Computed values

Calculations on Ba3ZnGa [Amm2] (spin-orbit: if heavy) with isotropic Eliashberg theory in r2SCAN yield a superconducting temperature by isotropic Eliashberg theory of 0.2 K.
With isotropic Eliashberg theory in PBEsol, we obtain for Sr2Pd4As3 [I-4m2] a superconducting temperature by isotropic Eliashberg theory of 0.4 K.